Q: What does r2SCAN+rVV10 give for HoUSe4 (C2/m) (remark: 4f levels left out)?
A: The formation energy with SOC is -1.648 eV per atom.

Task: estimate the r2SCAN+rVV10 result for the 193Ir Mössbauer spectrum of NaAg2IrCl8 (P2/m).
Answer: QS(Ir) 1.15 mm/s, electric field gradient (EFG) V<sub>zz</sub> at iridium nuclei 7.47 ×10²¹ V/m² and Ir quadrupolar asymmetry parameter η<sub>Q</sub> 0.10

Task: estimate the r2SCAN with HSE06 band edges result for Al<sub>Nb</sub> in Ba<sub>2</sub>AlNbO<sub>6</sub> (barium aluminum niobate) (Fm-3m) (growth conditions most conducive to defect formation).
Answer: defect formation energy of the -1 charge state for E<sub>F</sub> at the valence band edge 4.14 eV and defect formation energy of the -2 charge state for E<sub>F</sub> at the valence band edge 5.42 eV

Task: estimate the r2SCAN result for HfZrPtCu (Amm2).
Answer: electric field gradient (EFG) V<sub>zz</sub> at hafnium nuclei 4.83 ×10²¹ V/m², Hf quadrupolar asymmetry parameter η<sub>Q</sub> 0.75, absolute value of eQV_zz/h at the hafnium nucleus 393 MHz and maximum hafnium nuclear quadrupole resonance (NQR) frequency 79.2 MHz

Q: What does r2SCAN give for the 193Ir Mössbauer spectrum of Ca<sub>2</sub>LaIr (Pnma)?
A: The QS(Ir) is -3.78 mm/s, the electric field gradient (EFG) V<sub>zz</sub> at iridium nuclei is -22.6 ×10²¹ V/m² and the Ir quadrupolar asymmetry parameter η<sub>Q</sub> is 0.73.

Q: What does r2SCAN give for LiAuSe (Fddd)?
A: The electric field gradient (EFG) V<sub>zz</sub> at gold nuclei is -44.1 ×10²¹ V/m² and the Au quadrupolar asymmetry parameter η<sub>Q</sub> is 0.20.

Q: What does r2SCAN give for NiPt3B (R-3m)?
A: The electric field gradient (EFG) V<sub>zz</sub> at platinum nuclei is -10.5 ×10²¹ V/m² and the Pt quadrupolar asymmetry parameter η<sub>Q</sub> is 0.10.

Q: What does r2SCAN give for the 197Au Mössbauer spectrum of Au<sub>4</sub>Zn<sub>3</sub>Ga (I4/mmm)?
A: The QS(Au) is 0.32 mm/s, the electric field gradient (EFG) V<sub>zz</sub> at gold nuclei is 2.84 ×10²¹ V/m² and the Au quadrupolar asymmetry parameter η<sub>Q</sub> is 0.54.

Q: What does r2SCAN with HSE06 band edges give for Zn<sub>i</sub> in CaZn(CO<sub>3</sub>)<sub>2</sub> (R-3) (growth conditions most conducive to defect formation) (remark: further charges may be stable)?
A: The defect formation energy of the +1 charge state for E<sub>F</sub> at the valence band edge is 0.71 eV.

Task: estimate the HSE06 result for TiGeSe<sub>3</sub> (P-1).
Answer: largest absolute integrated magnetization in any Ti atomic sphere 0.82 μ_B

Task: estimate the r2SCAN+U shifted to the HSE06 gap result for Magnéli phase Ti<sub>5</sub>O<sub>9</sub>.
Answer: α<sub>dir</sub>(589 nm) 19 per μm

Q: What does r2SCAN give for BaSnTeO6 (P312)?
A: The rms vibrational amplitude of oxygen in the c direction at 298 K is 0.099 Å and the square root of the mean-square displacement (MSD) of O along an axis normal to c at 298 K is 0.091 Å.

Q: What does r2SCAN give for the 193Ir Mössbauer spectrum of Zr<sub>3</sub>Ir<sub>2</sub>CuGa<sub>2</sub>Al (Amm2)?
A: The QS(Ir) is 6.28 mm/s, the electric field gradient (EFG) V<sub>zz</sub> at iridium nuclei is 40.5 ×10²¹ V/m² and the Ir quadrupolar asymmetry parameter η<sub>Q</sub> is 0.20.

Task: estimate the r2SCAN+rVV10 result for Ia-3 In2O3(100) on P3221 SiO2(01-11).
Answer: ideal work of separation 1.59 J m⁻² and interface dipole potential step ΔV 1.59 eV

Task: estimate the r2SCAN result for CaPt<sub>2</sub>In<sub>7</sub> (I4/mmm).
Answer: electric field gradient (EFG) V<sub>zz</sub> at platinum nuclei -1.45 ×10²¹ V/m² and Pt quadrupolar asymmetry parameter η<sub>Q</sub> 0.00

Task: estimate the r2SCAN+U result for TlEuI<sub>3</sub> (Cmcm).
Answer: paramagnetic Curie temperature θ<sub>p</sub> 0.86 K

Task: estimate the r2SCAN result for Ba<sub>6</sub>PtAu<sub>2</sub> (P2<sub>1</sub>/c).
Answer: electric field gradient (EFG) V<sub>zz</sub> at platinum nuclei -6.73 ×10²¹ V/m², Pt quadrupolar asymmetry parameter η<sub>Q</sub> 0.74, electric field gradient (EFG) V<sub>zz</sub> at gold nuclei -11.5 ×10²¹ V/m², Au quadrupolar asymmetry parameter η<sub>Q</sub> 0.03, absolute value of eQV_zz/h at the gold nucleus 153 MHz and maximum gold nuclear quadrupole resonance (NQR) frequency 76.4 MHz

Task: estimate the r2SCAN + SOC result for Cr<sub>2</sub>Pd<sub>9</sub>Cu (P4/mmm).
Answer: magnetocrystalline anisotropy K -0.55 MJ/m³ and magneto-crystalline anisotropy energy E<sub>MCA</sub> -0.30 meV per magnetic atom

Q: What does r2SCAN+rVV10 shifted to the HSE06 gap give for Pb<sub>3</sub>Po<sub>2</sub>Br<sub>2</sub> (C2/m)?
A: The α<sub>dir</sub>(589 nm) is 25 per μm and the ideal solar cell efficiency η (thickness L = 0.5 μm, direct absorption) is 26.8 %.

Task: estimate the r2SCAN result for MnFe<sub>14</sub>Si (Cmmm).
Answer: incompressibility 158 GPa

Q: What does r2SCAN give for Y<sub>2</sub>Co<sub>3</sub>IrP<sub>4</sub> (P-4m2)?
A: The electric field gradient (EFG) V<sub>zz</sub> at iridium nuclei is -11.5 ×10²¹ V/m², the Ir quadrupolar asymmetry parameter η<sub>Q</sub> is 0.07, the absolute value of eQV_zz/h at the iridium nucleus is 227 MHz and the maximum iridium nuclear quadrupole resonance (NQR) frequency is 114 MHz.

Task: estimate the r2SCAN+rVV10 with HSE06 band edges result for the Bi<sub>2</sub>O<sub>2</sub>Te(112) [I4/mmm]/InGaO<sub>3</sub>(0001) [P6<sub>3</sub>/mmc] interface (remark: this method missed its lab check).
Answer: conduction band offset E<sub>c</sub>(Bi<sub>2</sub>O<sub>2</sub>Te) − E<sub>c</sub>(InGaO<sub>3</sub>) 0.41 eV

Task: estimate the HSE06 + SOC result for Ge2As2Se5 (P-3m1).
Answer: σ<sub>aa</sub>/τ at zero doping and T = 300 K 1.4e-05 ×10¹⁸ per Ω m s and intrinsic σ/τ along c at 300 K 1.9e-06 ×10¹⁸ per Ω m s

Task: estimate the r2SCAN with HSE06 band edges result for Mg on Ga's site in ZnGaAlO4 (Imma) (in the growth that favours it most) (remark: further charges may be stable).
Answer: defect formation energy at mid-gap 0.33 eV